Computed values

DFT-r2SCAN run on In-Pd-Zn compound In2Pd3Zn in P4/mmm, on the lattice of Mg2Pd3Zn finished: density of states N(E) averaged over approximately E_F ± 0.2 eV = 0.360 states/eV per atom, ħω_p (directional average) = 7.098 eV, intraband plasma energy for polarisation parallel to the basal plane = 7.070 eV, intraband plasma energy for polarisation parallel to the c axis = 7.154 eV, ρ_0λ averaged over transport directions = 9.576 10⁻¹⁶ Ω m², basal-plane ρλ = 8.934 10⁻¹⁶ Ω m²
DFT (LDA) run on alpha′-Ag3In in Pm-3m, +1.12% shear strain between [001] and [110] finished: density of states N(E) averaged over approximately E_F ± 0.2 eV = 0.284 states/eV per atom, mean magnitude of the group velocity on the Fermi surface = 12.48 10⁵ m/s, E_strained − E_unstrained = -0.008 meV per atom, shear stress = 0.191 GPa
HISS run on ZrCo3B (zirconium cobalt boride) in Pm-3m (remark: doubtful: the average over energy may be far from the value at the Fermi level itself, and can even change the other way) finished: density of states N(E) averaged over approximately E_F ± 0.2 eV = 0.089 states/eV per atom
DFT-HSE06 run on Ba-Mg-Ag-Au compound BaMg2AgAu in I4mm finished: density of states N(E) averaged over approximately E_F ± 0.2 eV = 0.443 states/eV per atom
PBEsol+SOC run on AuNiO2 (gold nickel oxide) in P63/mmc finished: density of states N(E) averaged over approximately E_F ± 0.2 eV = 0.538 states/eV per atom, maximum site-projected spin moment = 0.743 Bohr magnetons, largest orbital moment magnitude on any atom = 0.060 Bohr magnetons
DFT-HSE06 run on ErSF in P4/nmm (remark: not the ground state) finished: density of states N(E) averaged over approximately E_F ± 0.2 eV = 1.065 states/eV per atom, spin polarization around the Fermi energy = -97.15 %, maximum site-projected spin moment = 2.858 Bohr magnetons
DFT-r2SCAN run on Pt-Au compound Pt3Au2 in P-3m1, +3% biaxial strain in the (11-20) plane, other dimensions held finished: density of states N(E) averaged over approximately E_F ± 0.2 eV = 0.909 states/eV per atom, E_strained − E_unstrained = 37.70 meV per atom, average in-plane stress (σ_xx + σ_yy)/2 (tensile > 0) = 11.45 GPa
DFT (LDA) run on Re-Pt compound RePt2 in Cmcm finished: density of states N(E) averaged over approximately E_F ± 0.2 eV = 0.675 states/eV per atom
r²SCAN+rVV10 run on Ir5Pt in Cmmm finished: density of states N(E) averaged over approximately E_F ± 0.2 eV = 0.975 states/eV per atom
optB86b-vdW run on BaLaPd2P2 (barium lanthanum palladium phosphide) in P-3m1, at 1.5 GPa finished: density of states N(E) averaged over approximately E_F ± 0.2 eV = 0.267 states/eV per atom
r²SCAN+rVV10 run on HfPt2Se4Te2 in P-3m1 (remark: doubtful) finished: density of states N(E) averaged over approximately E_F ± 0.2 eV = 0.279 states/eV per atom
optB86b-vdW run on Y2NiZn in P4/mmm, on the lattice of Y2AuZn finished: density of states N(E) averaged over approximately E_F ± 0.2 eV = 0.661 states/eV per atom, mean magnitude of the group velocity on the Fermi surface = 4.527 10⁵ m/s
DFT-PBEsol run on IrNiSi4 (iridium nickel silicide) in P4/mmm finished: density of states N(E) averaged over approximately E_F ± 0.2 eV = 0.191 states/eV per atom, modulus of rigidity (Hill average) = 54.00 GPa, Young's modulus E in the Hill approximation = 147.4 GPa, stiffness matrix element C11 = 264.4 GPa, stiffness matrix element C12 = 109.6 GPa, stiffness matrix element C13 = 161.9 GPa
TPSS run on Zr-Pt-Pd-Zn compound ZrPtPdZn in Imm2 finished: density of states N(E) averaged over approximately E_F ± 0.2 eV = 0.598 states/eV per atom, mean magnitude of the group velocity on the Fermi surface = 4.778 10⁵ m/s
MS2 run on RhMn in Pm-3m, on the lattice of RhGa finished: density of states N(E) averaged over approximately E_F ± 0.2 eV = 0.653 states/eV per atom, mean magnitude of the group velocity on the Fermi surface = 4.599 10⁵ m/s, spin polarization around the Fermi energy = 80.43 %, maximum site-projected spin moment = 3.478 Bohr magnetons; vs observed: unstrained RhMn (tetragonal CuAu (L1_0) type, P4/mmm): ordered moment 2.3 μB (for Mn, 77 K, neutron diffraction)
HSEsol run on ZrWN (zirconium tungsten nitride) in P31m, on the lattice of TiWN finished: density of states N(E) averaged over approximately E_F ± 0.2 eV = 0.224 states/eV per atom
AM05 run on ZrCoSi2 (zirconium cobalt silicide) in R-3m finished: density of states N(E) averaged over approximately E_F ± 0.2 eV = 0.557 states/eV per atom, mean magnitude of the group velocity on the Fermi surface = 4.176 10⁵ m/s, ħω_p (directional average) = 4.460 eV, intraband plasma energy for polarisation parallel to the basal plane = 4.866 eV, intraband plasma energy for polarisation parallel to the c axis = 3.509 eV, ρ_0λ averaged over transport directions = 11.22 10⁻¹⁶ Ω m²
DFT-PBEsol run on Sc-Pd-Cu compound Sc3Pd2Cu in P4/mmm finished: density of states N(E) averaged over approximately E_F ± 0.2 eV = 0.677 states/eV per atom
WC run on ordered Al0.5In0.5Pt in Pmm2 finished: density of states N(E) averaged over approximately E_F ± 0.2 eV = 0.327 states/eV per atom, mean magnitude of the group velocity on the Fermi surface = 8.178 10⁵ m/s
vdW-DF-cx run on Ti2VC (titanium vanadium carbide) in P63/mmc finished: density of states N(E) averaged over approximately E_F ± 0.2 eV = 1.082 states/eV per atom
DFT (LDA) run on Y3AlN in Pm-3m finished: density of states N(E) averaged over approximately E_F ± 0.2 eV = 0.372 states/eV per atom, modulus of rigidity (Hill average) = 74.75 GPa, Young's modulus E in the Hill approximation = 180.0 GPa, stiffness matrix element C11 = 213.6 GPa, stiffness matrix element C12 = 45.15 GPa, stiffness matrix element C44 = 69.02 GPa
SCAN run on ZrInGa2 in I-4m2, on the lattice of ZrInAl2 finished: density of states N(E) averaged over approximately E_F ± 0.2 eV = 0.283 states/eV per atom, mean magnitude of the group velocity on the Fermi surface = 7.562 10⁵ m/s
OFR2 run on YAu2As2 (yttrium gold arsenide) in P-3m1 finished: density of states N(E) averaged over approximately E_F ± 0.2 eV = 0.278 states/eV per atom
DFT (LDA) run on Ir-Cu-Al compound IrCuAl2 in Cmme finished: density of states N(E) averaged over approximately E_F ± 0.2 eV = 0.085 states/eV per atom
HISS run on Ba-Mg-In compound Ba2Mg3In in R-3m finished: density of states N(E) averaged over approximately E_F ± 0.2 eV = 0.725 states/eV per atom
DFT (LDA) run on Nb-Ru-Rh-Al compound NbRuRhAl in I-4m2, on the lattice of NbRuNiAl finished: density of states N(E) averaged over approximately E_F ± 0.2 eV = 0.355 states/eV per atom, mean magnitude of the group velocity on the Fermi surface = 5.743 10⁵ m/s
DFT-HSE06 run on FeCr2S4 (iron chromium sulfide) in C2/m, at 6 GPa finished: density of states N(E) averaged over approximately E_F ± 0.2 eV = 0.179 states/eV per atom
DFT-r2SCAN run on Sc-Zr-In compound Sc2ZrIn in P4/mmm, +1% biaxial strain in the (001) plane finished: density of states N(E) averaged over approximately E_F ± 0.2 eV = 0.865 states/eV per atom, mean magnitude of the group velocity on the Fermi surface = 3.315 10⁵ m/s, E_strained − E_unstrained = 0.905 meV per atom, average in-plane stress (σ_xx + σ_yy)/2 (tensile > 0) = 0.648 GPa
DFT-HSE06 run on Pt-Ir-Ag compound Pt2IrAg in Pmmm finished: density of states N(E) averaged over approximately E_F ± 0.2 eV = 0.809 states/eV per atom, mean magnitude of the group velocity on the Fermi surface = 3.688 10⁵ m/s
vdW-DF3-opt2 run on Hf-V-Mo compound Hf2VMo2 in R-3m, +3.6% uniaxial strain along [11-20], other dimensions held finished: density of states N(E) averaged over approximately E_F ± 0.2 eV = 1.135 states/eV per atom
HSE03 run on LaPtAs (lanthanum platinum arsenide) in I41md, +3% biaxial strain in the (110) plane finished: density of states N(E) averaged over approximately E_F ± 0.2 eV = 0.371 states/eV per atom, E_strained − E_unstrained = 21.83 meV per atom, average in-plane stress (σ_xx + σ_yy)/2 (tensile > 0) = 4.880 GPa
DFT (LDA) run on GeSc2STe3 in R3m finished: density of states N(E) averaged over approximately E_F ± 0.2 eV = 0.273 states/eV per atom